We ran LDA on the (0001) Ag2Al3 surface (#166) (thickness t = 10.8 Å) and found that its workfunction is 4.30 eV.
We ran HSE06 on the (11-20) Ti6NO2 surface (#162) (thickness t = 7.7 Å) and found that its workfunction is 3.60 eV.
We ran HSE12 on the (100) Nb8Sn surface (#139) (thickness t = 9.8 Å) and found that its workfunction is 3.82 eV.
We ran r2SCAN on a (11-20) slab of Hf2ZnN (≈10-Å-thick layer with the outermost Zn substituted by Mn, indices in the ordered crystal's lattice basis) (remark: doubtful) and found that its workfunction is 3.30 eV.
We ran PBEsol on the (010) surface of Nb2Te3 (P21/m) (3.6 Å film) and found that its workfunction is 4.61 eV.
When a (001) slab of InSn2 (thickness ≈ 7 Å, Si substituted for the outermost Sn) is calculated with vdW-DF3-opt1 (remark: doubtful), the workfunction is 4.71 eV.
When the (0001) surface of Au (R-3m) (14.3 Å film) is calculated with rev-vdW-DF2, the workfunction is 5.55 eV. As measured, Au (Fm-3m) has a work function of 5.1 eV (photoelectric).
When the (001) surface of PtAu4Ag4 (I4/mmm) (4.1 Å film) is calculated with HSE06 (remark: doubtful), the workfunction is 4.82 eV.
We ran r2SCAN+rVV10 on the (001) surface of TaNiGe (Pnma) (14.2 Å film) and found that its workfunction is 4.42 eV.
When the (11-20) BaAuO2 surface (#194) (thickness t = 8.4 Å) is calculated with PBEsol, the workfunction is 4.57 eV.
We ran HSE06 on the (010) Au6Ag2In surface (#12) (thickness t = 6.3 Å) and found that its workfunction is 4.61 eV.
We ran HSE06 on the (10-10) surface of MnIr3Al2 (P-3m1) (3.7 Å film) (remark: doubtful) and found that its workfunction is 4.60 eV.
We ran r2SCAN on the (10-10) surface of Zr3FeAl3Si2 (P-62m) (17.1 Å film) and found that its workfunction is 3.61 eV.
We ran PBEsol on the (100) surface of LaCoPO (P4/nmm) (7.8 Å film) and found that its workfunction is 3.64 eV.
When the (110) IrPtSi surface (#216) (thickness t = 9.9 Å) is calculated with PBEsol, the workfunction is 5.15 eV.
We ran r2SCAN on substitutional tantalum on the tungsten site in a sheet of WSe2 (1 in every 12 substituted) (remark: doubtful) and found that its workfunction is 5.46 eV.